DFT results

## reaction PhEt* → cyclo[C(CHCH3)CHCHCHCHCH]* + H* on Mo(111), PhEt: ethylbenzene
r2SCAN+rVV10//rev-vdW-DF2 results
remark: not checked against measurements
surface reaction energy ΔE, each adsorbate in its own cell: -0.59 eV

## bond scission of adsorbed HN(CH₃)₂ that gives N(CH₃)₂* and H* on ruthenium (0001)
RPBE//rev-vdW-DF2 results
remark: not checked against measurements
surface reaction energy ΔE, each adsorbate in its own cell: 0.05 eV